Calculated properties

When one adsorbed Cu atom at an A-type step (square microfacet) of Cu(111) with an alternating Cu–W step edge is calculated with transition-state theory on r2SCAN+rVV10 with PBEsol's prefactor (remark: this method missed its lab check on barriers; the slab's magnetism may be an artefact; the added element's arrangement is assumed; only a scale, as the barrier is under 3 kT), the on-terrace surface-diffusion hopping rate per path at 25 °C is 1.4e+11 s⁻¹, the on-terrace surface-diffusion hopping rate per path at 100 °C is 2.4e+11 s⁻¹, the on-terrace surface-diffusion hopping rate per path at 250 °C is 4.5e+11 s⁻¹ and the on-terrace surface-diffusion hopping rate per path at 400 °C is 6.3e+11 s⁻¹.

When one adsorbed Rh atom at an A-type step (square microfacet) of Rh(111) with an alternating Rh–Sn step edge is calculated with transition-state theory on RPBE with PBEsol's prefactor (remark: the same calculation in r2SCAN+rVV10 missed its lab check on barriers; the added element's arrangement is assumed), the on-terrace surface-diffusion hopping rate per path at 25 °C is 1.5e+10 s⁻¹ and the on-terrace surface-diffusion hopping rate per path at 100 °C is 4e+10 s⁻¹.